Simulation summary

With HSE06, we obtain for the point defect Cd_In in bixbyite In₂O₃ (charge 0, spin 1/2, on the In site with 6 O at a mean 2.19 Å, about C2 symmetry, nucleus: Cd with 6 O at 2.14 to 2.35 Å, part of the defect, 2.14 Å from the atom with the most spin) (remark: the isotropic part lacks core polarization) a smallest-magnitude principal value of the ¹¹¹Cd hyperfine tensor of 588 MHz, a principal component of the ¹¹¹Cd A tensor intermediate in absolute value of 592 MHz and a largest-magnitude eigenvalue of the ¹¹¹Cd hyperfine tensor A of 743 MHz.